Relaxed structures from a DFT study of BH2F adsorbed on Rh(100)

They can include metastable forms and reference structures, such as a clean host or a free molecule. Learned potentials proposed many of the starting structures, and made any amorphous part.

A slab (BFH2Rh80), relaxed in rev-vdW-DF2 with the first 48 atoms held:
84
Lattice="10.7803 0 0 0 10.7803 0 0 0 25" pbc="T T F"
Rh 0 0 6
Rh 2.695 0 6
Rh 5.39 0 6
Rh 8.085 0 6
Rh 0 2.695 6
Rh 2.695 2.695 6
Rh 5.39 2.695 6
Rh 8.085 2.695 6
Rh 0 5.39 6
Rh 2.695 5.39 6
Rh 5.39 5.39 6
Rh 8.085 5.39 6
Rh 0 8.085 6
Rh 2.695 8.085 6
Rh 5.39 8.085 6
Rh 8.085 8.085 6
Rh 1.347 1.347 7.906
Rh 4.043 1.347 7.906
Rh 6.738 1.347 7.906
Rh 9.433 1.347 7.906
Rh 1.347 4.043 7.906
Rh 4.043 4.043 7.906
Rh 6.738 4.043 7.906
Rh 9.433 4.043 7.906
Rh 1.347 6.738 7.906
Rh 4.043 6.738 7.906
Rh 6.738 6.738 7.906
Rh 9.433 6.738 7.906
Rh 1.347 9.433 7.906
Rh 4.043 9.433 7.906
Rh 6.738 9.433 7.906
Rh 9.433 9.433 7.906
Rh 0 0 9.811
Rh 2.695 0 9.811
Rh 5.39 0 9.811
Rh 8.085 0 9.811
Rh 0 2.695 9.811
Rh 2.695 2.695 9.811
Rh 5.39 2.695 9.811
Rh 8.085 2.695 9.811
Rh 0 5.39 9.811
Rh 2.695 5.39 9.811
Rh 5.39 5.39 9.811
Rh 8.085 5.39 9.811
Rh 0 8.085 9.811
Rh 2.695 8.085 9.811
Rh 5.39 8.085 9.811
Rh 8.085 8.085 9.811
Rh 4.042 1.346 11.734
Rh 9.433 1.347 11.739
Rh 1.355 1.353 11.722
Rh 6.73 1.353 11.726
Rh 1.342 4.042 11.733
Rh 4.043 4.041 11.729
Rh 6.739 4.042 11.736
Rh 9.435 4.041 11.743
Rh 1.353 6.731 11.717
Rh 4.042 6.743 11.735
Rh 6.732 6.73 11.722
Rh 9.432 6.739 11.737
Rh 1.347 9.433 11.737
Rh 4.047 9.432 11.742
Rh 6.738 9.434 11.739
Rh 9.434 9.43 11.717
Rh 2.693 0.003 13.576
Rh 5.386 0 13.555
Rh 0.009 2.703 13.556
Rh 2.696 2.705 13.553
Rh 5.382 2.697 13.554
Rh 8.08 2.689 13.578
Rh 0.004 5.398 13.554
Rh 2.693 5.392 13.552
Rh 5.392 5.394 13.554
Rh 8.082 5.396 13.554
Rh 2.693 8.072 13.554
Rh 5.4 8.081 13.555
Rh 8.098 8.097 13.592
Rh 10.762 8.086 13.592
Rh 8.097 10.761 13.624
Rh 10.774 10.762 13.623
H 8.091 1.348 14.73
H 1.355 10.774 14.732
B 9.424 9.434 14.77
F 9.431 9.382 16.102

A slab (BFH2Rh80), relaxed in rev-vdW-DF2 with the first 48 atoms held:
84
Lattice="10.7803 0 0 0 10.7803 0 0 0 25" pbc="T T F"
Rh 0 0 6
Rh 2.695 0 6
Rh 5.39 0 6
Rh 8.085 0 6
Rh 0 2.695 6
Rh 2.695 2.695 6
Rh 5.39 2.695 6
Rh 8.085 2.695 6
Rh 0 5.39 6
Rh 2.695 5.39 6
Rh 5.39 5.39 6
Rh 8.085 5.39 6
Rh 0 8.085 6
Rh 2.695 8.085 6
Rh 5.39 8.085 6
Rh 8.085 8.085 6
Rh 1.347 1.347 7.906
Rh 4.043 1.347 7.906
Rh 6.738 1.347 7.906
Rh 9.433 1.347 7.906
Rh 1.347 4.043 7.906
Rh 4.043 4.043 7.906
Rh 6.738 4.043 7.906
Rh 9.433 4.043 7.906
Rh 1.347 6.738 7.906
Rh 4.043 6.738 7.906
Rh 6.738 6.738 7.906
Rh 9.433 6.738 7.906
Rh 1.347 9.433 7.906
Rh 4.043 9.433 7.906
Rh 6.738 9.433 7.906
Rh 9.433 9.433 7.906
Rh 0 0 9.811
Rh 2.695 0 9.811
Rh 5.39 0 9.811
Rh 8.085 0 9.811
Rh 0 2.695 9.811
Rh 2.695 2.695 9.811
Rh 5.39 2.695 9.811
Rh 8.085 2.695 9.811
Rh 0 5.39 9.811
Rh 2.695 5.39 9.811
Rh 5.39 5.39 9.811
Rh 8.085 5.39 9.811
Rh 0 8.085 9.811
Rh 2.695 8.085 9.811
Rh 5.39 8.085 9.811
Rh 8.085 8.085 9.811
Rh 1.35 1.349 11.736
Rh 4.043 1.348 11.72
Rh 6.737 1.346 11.737
Rh 9.433 1.345 11.739
Rh 1.338 4.046 11.72
Rh 4.041 4.042 11.737
Rh 6.74 4.045 11.733
Rh 9.431 4.041 11.733
Rh 1.351 6.735 11.735
Rh 4.04 6.738 11.739
Rh 6.736 6.736 11.733
Rh 9.43 6.735 11.728
Rh 1.339 9.425 11.719
Rh 4.045 9.435 11.736
Rh 6.742 9.423 11.72
Rh 9.43 9.436 11.735
Rh 2.705 0.01 13.591
Rh 0.004 2.698 13.552
Rh 2.693 2.676 13.592
Rh 8.098 2.686 13.575
Rh 0 5.386 13.552
Rh 2.679 5.386 13.554
Rh 5.381 5.402 13.575
Rh 8.092 5.396 13.555
Rh 0 8.085 13.553
Rh 2.691 8.094 13.552
Rh 5.393 8.089 13.552
Rh 8.082 8.085 13.553
Rh 0.008 10.776 13.552
Rh 5.371 10.778 13.592
Rh 8.081 10.764 13.554
Rh 5.371 2.676 13.687
H 6.756 2.399 14.709
H 5.104 4.058 14.71
B 4.028 1.336 14.771
F 3.981 1.285 16.103

A slab (BFH2Rh80), relaxed in rev-vdW-DF2 with the first 48 atoms held:
84
Lattice="10.7803 0 0 0 10.7803 0 0 0 25" pbc="T T F"
Rh 0 0 6
Rh 2.695 0 6
Rh 5.39 0 6
Rh 8.085 0 6
Rh 0 2.695 6
Rh 2.695 2.695 6
Rh 5.39 2.695 6
Rh 8.085 2.695 6
Rh 0 5.39 6
Rh 2.695 5.39 6
Rh 5.39 5.39 6
Rh 8.085 5.39 6
Rh 0 8.085 6
Rh 2.695 8.085 6
Rh 5.39 8.085 6
Rh 8.085 8.085 6
Rh 1.347 1.347 7.906
Rh 4.043 1.347 7.906
Rh 6.738 1.347 7.906
Rh 9.433 1.347 7.906
Rh 1.347 4.043 7.906
Rh 4.043 4.043 7.906
Rh 6.738 4.043 7.906
Rh 9.433 4.043 7.906
Rh 1.347 6.738 7.906
Rh 4.043 6.738 7.906
Rh 6.738 6.738 7.906
Rh 9.433 6.738 7.906
Rh 1.347 9.433 7.906
Rh 4.043 9.433 7.906
Rh 6.738 9.433 7.906
Rh 9.433 9.433 7.906
Rh 0 0 9.811
Rh 2.695 0 9.811
Rh 5.39 0 9.811
Rh 8.085 0 9.811
Rh 0 2.695 9.811
Rh 2.695 2.695 9.811
Rh 5.39 2.695 9.811
Rh 8.085 2.695 9.811
Rh 0 5.39 9.811
Rh 2.695 5.39 9.811
Rh 5.39 5.39 9.811
Rh 8.085 5.39 9.811
Rh 0 8.085 9.811
Rh 2.695 8.085 9.811
Rh 5.39 8.085 9.811
Rh 8.085 8.085 9.811
Rh 1.347 1.346 11.736
Rh 6.739 1.347 11.739
Rh 4.035 1.353 11.722
Rh 9.438 1.355 11.726
Rh 1.346 4.042 11.729
Rh 4.048 4.043 11.735
Rh 6.737 4.038 11.742
Rh 9.431 4.043 11.734
Rh 1.347 6.743 11.733
Rh 4.035 6.732 11.717
Rh 6.738 6.738 11.737
Rh 9.439 6.731 11.722
Rh 1.346 9.431 11.743
Rh 4.044 9.433 11.737
Rh 6.735 9.431 11.717
Rh 9.432 9.432 11.739
Rh 2.701 0.003 13.554
Rh 10.774 0.005 13.578
Rh 0.002 2.704 13.554
Rh 2.699 2.693 13.554
Rh 5.386 2.685 13.555
Rh 8.085 2.699 13.555
Rh 0.01 5.389 13.553
Rh 2.697 5.392 13.552
Rh 5.377 5.393 13.554
Rh 8.088 5.392 13.576
Rh 0.008 8.076 13.556
Rh 2.703 8.082 13.554
Rh 5.391 8.103 13.592
Rh 8.068 8.092 13.622
Rh 5.402 10.767 13.593
Rh 8.066 10.769 13.623
H 8.082 6.73 14.732
H 9.433 10.773 14.73
B 6.739 9.442 14.77
F 6.688 9.431 16.102

A slab (BFH2Rh80), relaxed in rev-vdW-DF2 with the first 48 atoms held:
84
Lattice="10.7803 0 0 0 10.7803 0 0 0 25" pbc="T T F"
Rh 0 0 6
Rh 2.695 0 6
Rh 5.39 0 6
Rh 8.085 0 6
Rh 0 2.695 6
Rh 2.695 2.695 6
Rh 5.39 2.695 6
Rh 8.085 2.695 6
Rh 0 5.39 6
Rh 2.695 5.39 6
Rh 5.39 5.39 6
Rh 8.085 5.39 6
Rh 0 8.085 6
Rh 2.695 8.085 6
Rh 5.39 8.085 6
Rh 8.085 8.085 6
Rh 1.347 1.347 7.906
Rh 4.043 1.347 7.906
Rh 6.738 1.347 7.906
Rh 9.433 1.347 7.906
Rh 1.347 4.043 7.906
Rh 4.043 4.043 7.906
Rh 6.738 4.043 7.906
Rh 9.433 4.043 7.906
Rh 1.347 6.738 7.906
Rh 4.043 6.738 7.906
Rh 6.738 6.738 7.906
Rh 9.433 6.738 7.906
Rh 1.347 9.433 7.906
Rh 4.043 9.433 7.906
Rh 6.738 9.433 7.906
Rh 9.433 9.433 7.906
Rh 0 0 9.811
Rh 2.695 0 9.811
Rh 5.39 0 9.811
Rh 8.085 0 9.811
Rh 0 2.695 9.811
Rh 2.695 2.695 9.811
Rh 5.39 2.695 9.811
Rh 8.085 2.695 9.811
Rh 0 5.39 9.811
Rh 2.695 5.39 9.811
Rh 5.39 5.39 9.811
Rh 8.085 5.39 9.811
Rh 0 8.085 9.811
Rh 2.695 8.085 9.811
Rh 5.39 8.085 9.811
Rh 8.085 8.085 9.811
Rh 4.046 1.346 11.741
Rh 9.429 1.342 11.737
Rh 1.338 1.357 11.719
Rh 6.743 1.359 11.72
Rh 1.353 4.047 11.737
Rh 4.043 4.038 11.741
Rh 6.733 4.045 11.739
Rh 9.432 4.043 11.731
Rh 1.336 6.733 11.72
Rh 4.046 6.743 11.719
Rh 6.746 6.729 11.722
Rh 9.431 6.742 11.739
Rh 1.349 9.429 11.741
Rh 4.037 9.439 11.714
Rh 6.732 9.43 11.719
Rh 9.437 9.432 11.741
Rh 0.007 0.006 13.553
Rh 8.076 0.004 13.568
Rh 0.002 2.693 13.553
Rh 2.689 2.688 13.553
Rh 5.395 2.691 13.554
Rh 8.084 2.694 13.553
Rh 0.001 5.392 13.553
Rh 2.692 5.399 13.568
Rh 5.393 5.394 13.572
Rh 8.085 5.39 13.553
Rh 0.004 8.08 13.554
Rh 2.704 8.1 13.611
Rh 5.37 8.105 13.645
Rh 8.082 8.082 13.572
Rh 2.7 10.775 13.589
Rh 5.376 10.771 13.611
H 4.089 6.633 14.217
H 6.839 9.383 14.217
B 4.005 9.47 14.758
F 4.007 9.467 16.094

A slab (BFH2Rh80), relaxed in rev-vdW-DF2 with the first 48 atoms held:
84
Lattice="10.7803 0 0 0 10.7803 0 0 0 25" pbc="T T F"
Rh 0 0 6
Rh 2.695 0 6
Rh 5.39 0 6
Rh 8.085 0 6
Rh 0 2.695 6
Rh 2.695 2.695 6
Rh 5.39 2.695 6
Rh 8.085 2.695 6
Rh 0 5.39 6
Rh 2.695 5.39 6
Rh 5.39 5.39 6
Rh 8.085 5.39 6
Rh 0 8.085 6
Rh 2.695 8.085 6
Rh 5.39 8.085 6
Rh 8.085 8.085 6
Rh 1.347 1.347 7.906
Rh 4.043 1.347 7.906
Rh 6.738 1.347 7.906
Rh 9.433 1.347 7.906
Rh 1.347 4.043 7.906
Rh 4.043 4.043 7.906
Rh 6.738 4.043 7.906
Rh 9.433 4.043 7.906
Rh 1.347 6.738 7.906
Rh 4.043 6.738 7.906
Rh 6.738 6.738 7.906
Rh 9.433 6.738 7.906
Rh 1.347 9.433 7.906
Rh 4.043 9.433 7.906
Rh 6.738 9.433 7.906
Rh 9.433 9.433 7.906
Rh 0 0 9.811
Rh 2.695 0 9.811
Rh 5.39 0 9.811
Rh 8.085 0 9.811
Rh 0 2.695 9.811
Rh 2.695 2.695 9.811
Rh 5.39 2.695 9.811
Rh 8.085 2.695 9.811
Rh 0 5.39 9.811
Rh 2.695 5.39 9.811
Rh 5.39 5.39 9.811
Rh 8.085 5.39 9.811
Rh 0 8.085 9.811
Rh 2.695 8.085 9.811
Rh 5.39 8.085 9.811
Rh 8.085 8.085 9.811
Rh 1.347 1.347 11.734
Rh 4.042 1.349 11.733
Rh 6.738 1.348 11.733
Rh 9.433 1.347 11.734
Rh 1.348 4.043 11.733
Rh 4.042 4.043 11.735
Rh 6.737 4.043 11.734
Rh 9.433 4.043 11.733
Rh 1.347 6.738 11.734
Rh 4.043 6.737 11.733
Rh 6.738 6.738 11.734
Rh 9.433 6.738 11.735
Rh 1.347 9.433 11.734
Rh 4.043 9.432 11.732
Rh 6.738 9.432 11.734
Rh 9.433 9.433 11.737
Rh 0.003 0.003 13.557
Rh 2.697 0 13.556
Rh 5.389 0 13.555
Rh 8.082 0.003 13.556
Rh 0 2.696 13.555
Rh 2.694 2.695 13.557
Rh 5.39 2.694 13.558
Rh 8.086 2.696 13.558
Rh 0 5.388 13.556
Rh 2.695 5.39 13.557
Rh 5.39 5.39 13.558
Rh 8.085 5.388 13.556
Rh 0.004 8.082 13.557
Rh 2.697 8.085 13.556
Rh 5.389 8.086 13.557
Rh 8.083 8.082 13.558
F 9.405 9.402 16.619
B 9.291 9.864 17.861
H 8.227 9.744 18.403
H 10.262 10.369 18.356
